Computed values

Crystal & Space group & Case & Theory & Work function [eV] \\
\hline
Al$_{3}$Fe$_{2}$Si(110) & Fd$\bar{3}$m & outermost layer a half layer of Fe, subsurface Fe$_{2}$Al$_{2}$Si & DFT (r2SCAN) & 4.32 \\
Ti$_{4}$GeSi$_{7}$(001) & P$\bar{1}$ & outermost layer 2 Ti, subsurface 2 Si and GeSi & DFT (r2SCAN) & 3.41 \\
AlCo$_{2}$U$_{2}$(110) & P4/mbm & outermost layer U, subsurface 2 Al & DFT (r2SCAN) & 3.14 \\
BaC$_{8}$(001) & Fddd & outermost layer a half layer of Ba, subsurface 8 C & DFT (r2SCAN) & 2.35 \\
Ga$_{4}$CuPtSc$_{2}$(100) & Amm2 & outermost layer a half layer of ScCu, subsurface Ga & DFT (r2SCAN) & 3.86 \\
cobalt digermanide(110) & Cmce & outermost layer Ge, subsurface Co & DFT (r2SCAN) & 4.64 \\
Sr2IrPd3Sn4 & P-4m2 & (101) surface, ending in half a plane of Sr over PdSn & DFT (r2SCAN) & 2.88 \\
In$_{4}$Sb$_{3}$Se(101) & I$\bar{4}$2m & outermost layer In, subsurface Sb and In & r²SCAN+rVV10 & 3.97 \\
B2 YbZn & Pm-3m & (100) surface, ending in Zn over Yb & DFT (r2SCAN) & 4.00 \\
lacunar spinel Mo$_{4}$GaSe$_{8}$(111) & - & outermost layer Ga, subsurface Se & DFT (r2SCAN) & 5.47 \\
IST(001) & Immm & outermost layer a half layer of InSb, subsurface In & r²SCAN+rVV10 & 4.20 \\
IrSn$_{3}$S$_{8}$(0001) & R$\bar{3}$m & outermost layer S, subsurface 3 S & r²SCAN+rVV10 & 6.63 \\
half-Heusler RuTaSb(111) & - & outermost layer Ta, subsurface Ru & DFT (r2SCAN) & 3.81 \\
In$_{2}$IrLa(100) & Cmcm & outermost layer In2IrLa, subsurface In2IrLa & DFT (r2SCAN) & 3.78 \\
Sn$_{5}$Al$_{4}$Li$_{9}$(10$\bar{1}$0) & P$\bar{3}$m1 & outermost layer Li$_{3}$AlSn$_{2}$, subsurface Li$_{3}$Al$_{2}$Sn & DFT (r2SCAN) & 3.51 \\
Ir$_{2}$WTi$_{3}$(110) & Cmmm & outermost layer a half layer of Ir, subsurface Ti and W & DFT (r2SCAN) & 4.28 \\
Au1 Ta1 Te5 & Cmcm, orthorhombic & (041) surface plane, terminated by Te (out of AuTe2) over Te (out of TaTe), Te, Au, Te, Te, Ta (out of TaTe) and AuTe2 & r²SCAN+rVV10 & 4.77 \\
TaW & P4/nmm & (100) surface, ending in half a plane of TaW over TaW & DFT (r2SCAN) & 4.13 \\
Ga$_{4}$Cr(211) & Im$\bar{3}$m & outermost layer 2 Ga, subsurface CrGa$_{2}$ & DFT (r2SCAN) & 4.46 \\
GaPt$_{3}$(001) & I4/mcm & outermost layer PtGa, subsurface 2 Pt & DFT (r2SCAN) & 4.78 \\
Rh$_{4}$LaBa(110) & F$\bar{4}$3m & outermost layer BaLaRh$_{2}$, subsurface 2 Rh & DFT (r2SCAN) & 2.44 \\
AlFeCo$_{2}$(111) & Fm$\bar{3}$m & outermost layer Co, subsurface Fe & DFT (r2SCAN) & 3.97 \\
InPtRhTi(101) & I$\bar{4}$m2 & outermost layer Pt, subsurface In & DFT (r2SCAN) & 4.31 \\
CaCu5-type Cu$_{5}$La(10$\bar{1}$1) & - & outermost layer Cu, subsurface Cu and LaCu$_{2}$ & DFT (r2SCAN) & 4.09 \\
Ni7Si8 & P2/m & (10-1) surface, ending in half a plane of Ni over Ni2Si2 & DFT (r2SCAN) & 4.43 \\
NiBaGe(001) & Pnma & outermost layer Ba, subsurface Ge & DFT (r2SCAN) & 2.20 \\
Pt3Ge2 & Pnma & (100) surface, ending in Pt over Ge & DFT (r2SCAN) & 5.00 \\
PtRhYSi$_{2}$(112) & P4/nmm & outermost layer PtSi, subsurface Y$_{2}$Rh$_{2}$Si$_{2}$ & DFT (r2SCAN) & 4.27 \\
SnPdEr(10$\bar{1}$0) & P$\bar{6}$2m & outermost layer Sn, subsurface Pd & DFT (r2SCAN) & 4.67 \\
marcasite-type nickel diantimonide(101) & - & outermost layer Sb, subsurface Ni & DFT (r2SCAN) & 4.75 \\
FeNb$_{4}$Si(001) & P4/mcc & outermost layer 4 Nb, subsurface FeSi & DFT (r2SCAN) & 4.11 \\
Al$_{18}$Ti$_{2}$Mg$_{3}$(111) & Fd$\bar{3}$m & outermost layer 3 Al, subsurface Mg$_{3}$Ti & DFT (r2SCAN) & 4.13 \\